First-principles data

compound	symmetry	system	theory	remark	result
a-InGaZnO₄ (cooling rate 3 K/ps)	-	O atom (bonded to 4 Zn; 2.60 Å from the defect) at interstitial H (charge +1; as a hydroxyl; nearest metals Zn at 2.3 Å, Ga at 2.4 Å, Zn at 2.4 Å, In at 2.6 Å and Zn at 2.7 Å)	r2SCAN	such values missed their lab check; a learned potential made the glass; the sign means little, as η is near 1	oxygen-17 quadrupolar coupling C_Q -1.53 MHz; asymmetry η_Q of the quadrupole coupling tensor 0.97
hexagonal SiC (silicon carbide)	P6₃mc	shear displacement of 1/3[2-1-10] across the (0001) slip plane, p-type 4H, shuffle set, hole carrier density 2×10²⁰ h⁺/cm³	r2SCAN	not checked against measurements	unstable stacking fault energy γ_usf with relaxation only normal to the slip plane 4271 mJ/m²; normalized displacement at the GSFE curve maximum, with atoms relaxed only normal to the fault plane 0.5; theoretical shear strength from the maximum slope of the γ-surface slip path, with relaxation only perpendicular to the slip plane 44.85 GPa
polar orthorhombic (Pca21) Hf₀.₅Zr₀.₅O₂ with Ce on 6.25% of the cation sites	-	(001)-oriented film at -3% epitaxial strain, biaxial, one Hf₁₅Zr₁₅Ce₂O₆₄ special quasirandom structure, uniform switching through the Pbcm phase, oxygen ions passing through the cation planes	PBEsol	the same calculation in r2SCAN+rVV10 missed its lab check; real films switch at far lower fields	intrinsic switching field from the maximum slope of the energy path, forward 22.9 MV/cm; E_c,int from the path's maximum slope, backward direction 17.7 MV/cm
ZnO	P63mc	basal 90° Shockley partial, Burgers vector 1/3⟨1-100⟩, line along ⟨11-20⟩, glide plane (0001), core structure: glide set, unreconstructed, dipole array with cores 15 Å apart	r2SCAN	not checked against measurements; the cell has little or no gap, so it may not be converged	smallest Zn-O bond distance at the O core of the dislocation 1.85 Å; longest Zn–O bond length in the O dislocation core 2.18 Å
amorphous In-Ga-Zn-O (In:Ga:Zn = 2:1:1)	-	H atom (neighbours In at 1.75 Å (which has 5 O), In at 1.88 Å (5 O); nearest O at 2.46 and 2.61 Å) at interstitial H (charge -1; as H on metal; nearest metals In at 1.8 Å, In at 1.9 Å, Ga at 2.8 Å, In at 3.4 Å and Ga at 3.5 Å)	r2SCAN	such values missed their lab check, which had only other elements; a learned potential made the glass; usually not the lowest form at this charge	nuclear quadrupole coupling constant C_Q of ²H 0.079 MHz; asymmetry η_Q of the quadrupole coupling tensor 0.23
α-quartz SiO2(10-10) with 7.6 vicinal silanols per nm²	-	etch step (*O)3Si(OH) + HF(g) → (*O)3SiF + H2O(g) (HF replacing OH, with a neighbouring group of the surface as the proton's relay), 1.31 nm² cell	HSE06-D3(BJ)//r2SCAN+rVV10	r2SCAN+rVV10 missed its lab check on barriers; a higher saddle may lie on the way	activation energy from the adsorbed state 1.70 eV; ΔE‡ measured from the separated reactants 1.05 eV; activation energy of the reverse reaction starting from the adsorbed products 1.39 eV; max(E_later − E_earlier) over all pairs of states on the reaction pathway, desorption included 1.73 eV
β-Si₃N₄(0001) (NH₂: 6.0 nm⁻², NH: 6.0 nm⁻²)	-	band of the N-H stretch of weakly hydrogen-bonded NH2 bonded to Hf and Si (the lower in wavenumber of 2 such; one mode per cell) at the reacting site after the step N-HfCl3* + NH3 → N-HfCl2(NH2)* + HCl (earlier: HfCl4 binds at N-H and loses Cl as HCl), supercell cross-section 1.5 nm²	r2SCAN+rVV10	such values missed their lab check in r2SCAN+rVV10; the product may have lower forms	ω_harm 3365 cm-1; harmonic frequency with H replaced by D 2443 cm-1
GaAs	F-43m	in tension along [110], other stresses relaxed	r2SCAN	-	lateral strain normal to both the tensile axis and [001] at 15% elongation 0.1 %; lateral strain normal to both the tensile axis and [001] at 17.5% elongation 0.2 %; lateral strain normal to both the tensile axis and [001] at 20% elongation 0.4 %; lateral strain normal to both the tensile axis and [001] at 22.5% elongation 0.4 %; lateral strain normal to both the tensile axis and [001] at 25% elongation 0.5 %; lateral strain normal to both the tensile axis and [001] at 27.5% elongation 0.5 %
reaction GeH₃(g) + e⁻ → GeH₂⁺(g, loosely bound complex) + H(g) + 2e⁻	-	-	ωB97M-V//ωB97X-D3(BJ)	not checked against measurements	thermochemical threshold at 0 K 11.10 eV
Sc3GaC	Pm-3m	r2SCAN structure	r2SCAN+SOC	its Fermi surface is small, so slight doping could change this greatly	ballistic conductance per unit area across the (001) plane 0.0313 ×10¹⁵ S/m²; ballistic conductance per unit area across the (110) plane 0.0284 ×10¹⁵ S/m²; ballistic conductance per unit area across the (111) plane 0.0291 ×10¹⁵ S/m²
one Ru atom on free-standing pristine monolayer 1H-TaS2	-	-	r2SCAN+rVV10 on rev-vdW-DF2 geometries	not checked against measurements; a trap on the path costs more to leave; noisy, as this method makes the sheet falsely magnetic	energy barrier for passing through the monolayer from the landing site 2.41 eV
TiN(100) (clean surface)	-	reaction Mo(C6H6)2 → C12H11Mo* + H* (by C-H scission, on the surface's metal atoms) at a full inhibitor layer of bis(dimethylamino)dimethylsilane (bound by SiMe2(NMe2)2 → SiC4H12N* + C2H6N*; 1.1 per nm²), lateral cell area 1.78 nm², under 10 Pa of gas	transition-state theory on rev-vdW-DF2//r2SCAN+rVV10	not checked against measurements; from a constrained structure, not a true saddle; its electronic state is in doubt; with estimated vibrations	activation energy for reaction out of the adsorbed state from the Arrhenius equation at 250 °C 1.93 eV; log k (base 10, k in s⁻¹) for the surface reaction from the adsorbed state at 250 °C -5.8
amorphous In-Ga-Zn oxide (In:Ga:Zn = 4:1:1)	-	Ga atom (bonded to 4 O at 1.81 to 1.88 Å) (the higher in coupling of 2 such), defect-free, quenched sample 2	r2SCAN	such values missed their lab check; a learned potential made the glass	⁷¹Ga quadrupolar coupling constant C_Q 14.4 MHz; asymmetry η_Q of the quadrupole coupling tensor 0.84
hydroxylated monoclinic ZrO2(-111), with 4.5 bridging OH per nm²	-	(cyclopentadienyl)tris(dimethylamido)hafnium adsorbed, 1.33 nm² cell	optB88-vdW//r2SCAN+rVV10	not checked against measurements; a lower, reacted state exists; includes a rearrangement of the surface	molecular E_ads, negative for exothermic adsorption -1.27 eV
the gas-phase ion-pair formation e⁻ + Al(CF3)Cl2 → AlCl2⁺ + CF3⁻ + e⁻	-	-	r2SCAN-D4//ωB97X-D3(BJ)	not checked against measurements	thermochemical threshold at 0 K 9.43 eV
reaction MoO2F2(g) + 2 NH3(g) → Mo(s) + N2(g) + 2 H2O(g) + 2 HF(g)	-	-	rev-vdW-DF2	this method missed its lab check, putting depositions too far uphill	E_elec(products) − E_elec(reactants) 2.11 eV; reaction free energy at 200 °C with each gas at 1 bar 0.74 eV; reaction free energy at 300 °C with each gas at 1 bar 0.48 eV; reaction free energy at 400 °C with each gas at 1 bar 0.22 eV
Na_i in a-C:H with 36 at.% H	-	net charge 0, mean of per-cell minimum-energy sites	HSE06 on r2SCAN geometries	not checked against measurements; the glass is a bond-switching model	dissolution energy with respect to a free Na atom -0.28 eV
amorphous HfO₂ with 6.7 OH/nm²	-	1-hexyne adsorbed, lateral cell area 1.19 nm², under 10 Pa of gas	transition-state theory on HSE06-D3(BJ)//r2SCAN+rVV10	not checked against measurements; one patch of a glass that a learned potential made	log10 of the equilibrium fractional coverage by the intact molecule at 250 °C, ignoring reactions -2.8
clean (0001) surface of ruthenium	-	band of the in-plane vibration of H bonded to three Ru (4 modes per cell) at the reacting site after the step H2 → H* + H* (H2 dissociates at a bond to H), supercell cross-section 1.0 nm²	r2SCAN+rVV10	not checked against measurements; the product may have lower forms	infrared intensity per cell for polarization perpendicular to the surface 0.0 km/mol
the gas-phase dissociation AgCl → Ag + Cl	-	-	B2GP-PLYP-D3(BJ)//ωB97X-D3(BJ)	not checked against measurements	D_0 3.08 eV
La₂Si₂O₇ glass	-	reaction La-O + H2O → La-OH + H-O of one molecule with one La-O bond, at one 2.43 Å bond picked as typical, with the attacked La bonded to 8 O, and the leaving O to 1 Si and 2 La at angles of 108° and 157° to the bond, at the transition state	r2SCAN+rVV10	a learned potential made the glass; other bonds change too	La–O distance (attacked atom to leaving atom) 3.36 Å; distance of the molecule's oxygen atom from the attacked lanthanum atom 2.55 Å; separation between the incoming molecule's O and the transferred H 1.42 Å; O(leaving)–H(transferred) distance 1.05 Å
amorphous In-Ga-Zn-O (In:Ga:Zn = 1:3:2)	-	O atom (bonded to 2 Ga and 1 Zn; 3.11 Å from the defect) at an O vacancy (charge 0; the missing O was bonded to 3 Ga; nearest metals Ga at 1.4 Å, Ga at 1.6 Å, Ga at 3.3 Å, Zn at 3.3 Å and Zn at 3.3 Å)	r2SCAN	not checked against measurements; a learned potential made the glass; with the core hole its sign may differ	initial-state contribution to the O 1s binding energy shift from the average over O atoms in the defect-free film -0.13 eV; initial-state chemical shift of the O 1s XPS binding energy from the same atom's defect-free value 0.01 eV
diamond cubic silicon	-	interstitial Cl atom (Clᵢ), charge state +1, free-carrier scattering neglected, defect concentration 1 × 10²⁰ cm⁻³	HSE06 (partly with r2SCAN force constants) + T-matrix and Boltzmann transport	the same calculation in r2SCAN missed its lab check on dopants that give free carriers; from a small supercell, whose images affect the defect strongly; rough, as an atom is too loosely held to be harmonic	lattice thermal conductivity at room temperature with a boundary scattering length of 20 nm 14.2 W/m-K; lattice thermal conductivity at room temperature with a boundary scattering length of 100 nm 28.9 W/m-K; lattice thermal conductivity at room temperature with a boundary scattering length of 1000 nm 50.5 W/m-K
ionizing electron–HfCl₃(NH₂) collision producing HfCl₃ + NH₂⁺ + 2e in the gas phase	-	-	B2GP-PLYP-D3(BJ)//ωB97X-D3(BJ)	not checked against measurements	thermochemical threshold at 0 K 15.74 eV
interstitially incorporated Cu in amorphous SnO₂	-	Fermi level in the centre of the gap	r2SCAN+rVV10 on r2SCAN geometries	not checked against measurements; a learned potential made the glass	most stable charge state 2 e
the gas-phase ligand exchange WF6 + Al(CH3)3 → W(CH3)F5 + Al(CH3)2F	-	-	transition-state theory with Eckart tunneling on ωB97M-V//ωB97X-D3(BJ)	not checked against measurements	log10 of the high-pressure-limit rate constant (cm³ molecule⁻¹ s⁻¹) at 100 °C -18.4; log10 of the high-pressure-limit rate constant (cm³ molecule⁻¹ s⁻¹) at 200 °C -17.6; log10 of the high-pressure-limit rate constant (cm³ molecule⁻¹ s⁻¹) at 300 °C -17.0; log10 of the high-pressure-limit rate constant (cm³ molecule⁻¹ s⁻¹) at 400 °C -16.6
dissociative electron ionisation of an isolated WSCl₂ molecule giving neutral WCl₂, S⁺ and 2 outgoing electrons	-	-	r2SCAN-D4//ωB97X-D3(BJ)	not checked against measurements; a ground state's spin is unsure	thermochemical threshold at 0 K 16.11 eV
SiBrI* → SiBr* + I* on the Si-terminated Mo₃Si(110) surface	-	-	optB88-vdW//rev-vdW-DF2	not checked against measurements	reaction energy with each species adsorbed separately -0.11 eV
amorphous Al₂O₃ with 7.2 OH/nm²	-	reaction WF6 → WF5* + F* at a full inhibitor layer of bis(dimethylamino)dimethylsilane (bound by SiMe2(NMe2)2 + H* → SiC4H12N* + C2H7N; 1.8 per nm²), less one molecule per cell,, simulation cell cross-section 1.11 nm²	r2SCAN+rVV10	one patch of a glass that a learned potential made; other bonds change too; the slab has a lower form	d(W–O) of the reacting pair at the TS 1.75 Å; d(F–Al) of the reacting pair at the TS 1.70 Å; d(W–F) of the reacting pair at the TS 2.67 Å
gaseous RhCl(CO)	-	name: carbonylchlororhodium	ωB97M-V//ωB97X-D3(BJ)	a ground state's spin is unsure	contribution of chlorine 3p atomic orbitals to the molecular orbital that loses an electron on vertical ionization 66 %; contribution of rhodium 4d atomic orbitals to the molecular orbital that loses an electron on vertical ionization 27 %; root-mean-square orbital radius r_rms of the electron removed by vertical ionization 1.8 Å
polar orthorhombic (Pca21) HfO2 with La on 6.25% of the cation sites, Al on 6.25% of the cation sites and compensating vacancies on 3.12% of the O sites	-	stress-free, one quasi-random Hf28La2Al2O62 cell	r2SCAN+rVV10	not checked against measurements; the polar phase is strongly distorted	computed E_gap (counting any defect levels) 4.14 eV
gaseous Nb(SiH3)Cl4	-	-	ωB97X-D3(BJ)	-	permanent dipole moment 0.50 D